{"formula": "YAu2Zn3", "sg": "P6/mmm", "case": "on the lattice of YNi2Zn3", "xc": "HSE06", "DOS within ~0.2 eV of EF [states/eV per atom]": 0.328}
{"formula": "YFeAl2", "sg": "Cmcm", "xc": "PBEsol", "DOS within ~0.2 eV of EF [states/eV per atom]": 0.981, "spin polarization near EF [%]": -22.12, "GH [GPa]": 40.31, "Hill Young's modulus EH [GPa]": 104.9, "largest local spin magnetic moment μ_spin [μB]": 0.847, "ν_VRH": 0.301}
{"formula": "ScTaO2", "sg": "R3m", "xc": "PBEsol", "DOS within ~0.2 eV of EF [states/eV per atom]": 0.316, "average electron speed at the Fermi level [10⁵ m/s]": 3.310, "intraband plasma frequency ωp (isotropic average) [eV]": 2.830, "ωp (basal plane) [eV]": 3.272, "Drude plasma energy ħω_p along the c axis [eV]": 1.619, "(ρλ)_avg over directions [10⁻¹⁶ Ω m²]": 22.32}
{"formula": "3R-NbS2", "case": "-1% biaxial strain in the (0001) plane", "xc": "HSE06+D3(BJ)", "DOS within ~0.2 eV of EF [states/eV per atom]": 0.666, "average electron speed at the Fermi level [10⁵ m/s]": 3.130, "energy relative to the unstrained structure [meV per atom]": 3.441, "average in-plane normal stress (+ tensile, − compressive) [GPa]": -2.927}
{"formula": "Ta4AlW5", "sg": "P4/mmm", "case": "-1% biaxial strain in the (001) plane", "xc": "r²SCAN", "DOS within ~0.2 eV of EF [states/eV per atom]": 0.676, "energy relative to the unstrained structure [meV per atom]": 4.121, "average in-plane normal stress (+ tensile, − compressive) [GPa]": -3.851}
{"formula": "inverse Heusler Mn2RuSn", "sg": "F-43m", "xc": "HSE06", "DOS within ~0.2 eV of EF [states/eV per atom]": 0.285, "spin polarization near EF [%]": 49.21, "largest local spin magnetic moment μ_spin [μB]": 4.228}
{"formula": "Zr2N2Te", "sg": "P63/mmc", "case": "at 10 GPa", "xc": "r²SCAN", "DOS within ~0.2 eV of EF [states/eV per atom]": 0.070}
{"formula": "TiWCu", "sg": "I4mm", "case": "on the lattice of TiWAl", "xc": "MS0", "DOS within ~0.2 eV of EF [states/eV per atom]": 0.924, "average electron speed at the Fermi level [10⁵ m/s]": 2.998}
{"formula": "Hf2ZrPb3", "sg": "Cmmm", "xc": "HSE06", "DOS within ~0.2 eV of EF [states/eV per atom]": 0.299, "GH [GPa]": 40.33, "Hill Young's modulus EH [GPa]": 106.1, "ν_VRH": 0.316, "longitudinal acoustic velocity (polycrystalline average) [km/s]": 3.451, "transverse wave speed cT in a polycrystalline solid [km/s]": 1.791}
{"formula": "Ni4Ag", "sg": "R-3m", "xc": "HISS", "DOS within ~0.2 eV of EF [states/eV per atom]": 0.282, "spin polarization near EF [%]": -23.07, "largest local spin magnetic moment μ_spin [μB]": 1.135}
{"formula": "Zr4CN3", "sg": "Cmmm", "xc": "PBEsol", "DOS within ~0.2 eV of EF [states/eV per atom]": 0.296}
{"formula": "Ag4Al", "sg": "Immm", "case": "at 5 GPa", "xc": "HSE06", "DOS within ~0.2 eV of EF [states/eV per atom]": 0.204}